First-principles data

| crystal | functional | remark | result |
|---|---|---|---|
| Al0.1875In0.8125As–In0.875Ga0.125As0.875P0.125 heterointerface (substrate: InAs(001)) | HSE06 with spin–orbit coupling | - | conduction band offset ΔEc (positive if lower in Al0.1875In0.8125As) -0.192 eV; valence band offset ΔEv (positive if lower in In0.875Ga0.125As0.875P0.125) -0.063 eV; theoretical band gap of Al0.1875In0.8125As 0.589 eV; theoretical band gap of In0.875Ga0.125As0.875P0.125 0.333 eV |
| In0.625Al0.25Ga0.125P/In0.375Al0.625As0.5P0.5 on InP(001) | HSE06 with spin–orbit coupling | - | conduction band offset ΔEc (positive if lower in In0.625Al0.25Ga0.125P) 0.073 eV; valence band offset ΔEv (positive if lower in In0.375Al0.625As0.5P0.5) -0.035 eV; theoretical band gap of In0.625Al0.25Ga0.125P 1.729 eV; theoretical band gap of In0.375Al0.625As0.5P0.5 1.767 eV |
| Ga0.9375Al0.0625As–Al0.875In0.125As heterointerface (substrate: GaAs(001)) | HSE06 with spin–orbit coupling | - | conduction band offset ΔEc (positive if lower in Ga0.9375Al0.0625As) 0.101 eV; valence band offset ΔEv (positive if lower in Al0.875In0.125As) 0.394 eV; theoretical band gap of Ga0.9375Al0.0625As 1.373 eV; theoretical band gap of Al0.875In0.125As 1.869 eV |
| InAs–Ga0.3125In0.6875As heterointerface (substrate: InAs(001)) | HSE06 with spin–orbit coupling | - | conduction band offset ΔEc (positive if lower in InAs) 0.009 eV; valence band offset ΔEv (positive if lower in Ga0.3125In0.6875As) -0.104 eV; theoretical band gap of InAs 0.300 eV; theoretical band gap of Ga0.3125In0.6875As 0.205 eV |
| AlSb0.375As0.625–Al0.6875In0.3125As heterointerface (substrate: InP(001)) | HSE06 with spin–orbit coupling | - | conduction band offset ΔEc (positive if lower in AlSb0.375As0.625) -0.046 eV; valence band offset ΔEv (positive if lower in Al0.6875In0.3125As) 0.232 eV; theoretical band gap of AlSb0.375As0.625 1.523 eV; theoretical band gap of Al0.6875In0.3125As 1.709 eV |
| PbHfO3–PbSnO3 heterointerface (substrate: BaSnO3(001)) | a dielectric-dependent hybrid with spin–orbit coupling | this method failed a lab check: barrier for electrons | conduction band offset ΔEc (positive if lower in PbHfO3) -0.628 eV |
| AlSb–Ga0.4375Al0.5625Sb heterointerface (substrate: InP0.6875Sb0.3125(001)) | HSE06 with spin–orbit coupling | - | conduction band offset ΔEc (positive if lower in AlSb) 0.005 eV; valence band offset ΔEv (positive if lower in Ga0.4375Al0.5625Sb) -0.201 eV; theoretical band gap of AlSb 1.419 eV; theoretical band gap of Ga0.4375Al0.5625Sb 1.224 eV |
| AlSb0.9375As0.0625–Al0.75In0.25Sb heterointerface (substrate: In0.125Al0.875Sb(001)) | HSE06 with spin–orbit coupling | - | conduction band offset ΔEc (positive if lower in AlSb0.9375As0.0625) 0.147 eV; valence band offset ΔEv (positive if lower in Al0.75In0.25Sb) -0.128 eV; theoretical band gap of AlSb0.9375As0.0625 1.389 eV; theoretical band gap of Al0.75In0.25Sb 1.408 eV |
| Mg0.625Zn0.375S–AlSb0.1875P0.8125 heterointerface (substrate: Ge(110)) | HSE06 with spin–orbit coupling | this method failed a lab check: barrier for electrons | conduction band offset ΔEc (positive if lower in Mg0.625Zn0.375S) -0.294 eV |
| CdTe–Cd0.5Hg0.5Te heterointerface (substrate: CdTe(001)) | HSE06 with spin–orbit coupling | - | conduction band offset ΔEc (positive if lower in CdTe) -0.591 eV; valence band offset ΔEv (positive if lower in Cd0.5Hg0.5Te) -0.250 eV; theoretical band gap of CdTe 1.266 eV; theoretical band gap of Cd0.5Hg0.5Te 0.425 eV |
| AlSb0.5As0.5–AlSb0.6875As0.3125 heterointerface (substrate: InP(001)) | HSE06 with spin–orbit coupling | - | conduction band offset ΔEc (positive if lower in AlSb0.5As0.5) -0.007 eV; valence band offset ΔEv (positive if lower in AlSb0.6875As0.3125) -0.236 eV; theoretical band gap of AlSb0.5As0.5 1.566 eV; theoretical band gap of AlSb0.6875As0.3125 1.324 eV |
| β-AlGaO3–β-Ga0.75Al1.25O3 heterointerface (substrate: β-Al0.25Ga1.75O3(−201)) | a dielectric-dependent hybrid with spin–orbit coupling | - | conduction band offset ΔEc (positive if lower in β-AlGaO3) 0.190 eV; theoretical band gap of β-AlGaO3 6.143 eV; theoretical band gap of β-Ga0.75Al1.25O3 6.442 eV |
| LaAl0.5Sc0.5O3/NaNbO3 on NaNbO3(001) | a dielectric-dependent hybrid with spin–orbit coupling | this method failed a lab check: barrier for electrons | conduction band offset ΔEc (positive if lower in LaAl0.5Sc0.5O3) -2.997 eV |
| SrSnO3/Ba0.5Ca0.5ZrO3 on Ba0.5Ca0.5ZrO3(001) | a dielectric-dependent hybrid with spin–orbit coupling | this method failed a lab check: barrier for electrons | conduction band offset ΔEc (positive if lower in SrSnO3) 1.609 eV |
| In0.5Ga0.5As0.75Sb0.25–GaSb0.5As0.5 heterointerface (substrate: InP(001)) | HSE06 with spin–orbit coupling | - | conduction band offset ΔEc (positive if lower in In0.5Ga0.5As0.75Sb0.25) 0.362 eV; valence band offset ΔEv (positive if lower in GaSb0.5As0.5) -0.054 eV; theoretical band gap of In0.5Ga0.5As0.75Sb0.25 0.433 eV; theoretical band gap of GaSb0.5As0.5 0.741 eV |
| Ge0.5625Si0.4375–Ge heterointerface (substrate: Ge(001)) | HSE06 with spin–orbit coupling | - | conduction band offset ΔEc (positive if lower in Ge0.5625Si0.4375) 0.274 eV; valence band offset ΔEv (positive if lower in Ge) -0.258 eV; theoretical band gap of Ge0.5625Si0.4375 0.699 eV; theoretical band gap of Ge 0.716 eV |